DFT results

crystal & space group & theory & remark & total magnetic moment per atom [μB/atom] \\
\hline
tetragonal Hf5FeSb2 & No. 140 & r²SCAN & - & 0.32 \\
rhombohedral Lu15Bi16ZrO48 & No. 146 & r²SCAN & - & 0.00 \\
trigonal CoIn16Si15O48 & No. 149 & HSE & the magnetic order is undecided & 0.01 \\
cubic Rh31Sn & No. 221 & r²SCAN & - & 0.00 \\
Cd4Te3Se & P-43m & r2SCAN+rVV10 & - & 0.00 \\
trigonal InSnS3 & No. 162 & r2SCAN+rVV10 & - & 0.00 \\
Li4PdSn & P3m1 & r²SCAN & - & 0.00 \\
tetragonal KNaGa2O4 & No. 82 & r²SCAN & - & 0.00 \\
orthorhombic TiTa6W5 & No. 71 & r²SCAN & - & 0.00 \\
Ti2VC2 & C2/m & r²SCAN & - & 0.00 \\
monoclinic AgGaSeS & No. 9 & HSE06+D3 & - & 0.00 \\
trigonal CaLa2Ni6 & No. 164 & r²SCAN & - & 0.00 \\
Ba5Bi3O11 & Amm2 & r²SCAN & - & 0.00 \\
orthorhombic BaRu3Sn6 & No. 63 & r²SCAN & - & 0.00 \\
trigonal TiNi3Al2 & No. 164 & r²SCAN & - & 0.00 \\
orthorhombic TiNb2B4 & No. 71 & GGA-PBEsol & - & 0.00 \\
RuIn3 & P42/mnm & HSE06+D3 & - & 0.00 \\
rhombohedral CuMnCl3 & No. 148 & GGA-PBEsol & - & 0.00 \\
tetragonal RbBaMn4As4 & No. 123 & r²SCAN & - & 0.00 \\
orthorhombic ordered Hg0.6Cd0.4 & No. 43 & r2SCAN+rVV10 & - & 0.00 \\
tetragonal Mg8Cd4Zn3SnS16 & No. 119 & r2SCANh & - & 0.00 \\
orthorhombic La2AuSi3 & No. 69 & r²SCAN & - & 0.00 \\
MgIr6Al5 & Immm & r²SCAN & - & 0.00 \\
C15 YIr2 & No. 227 & GGA-PBEsol & - & 0.00 \\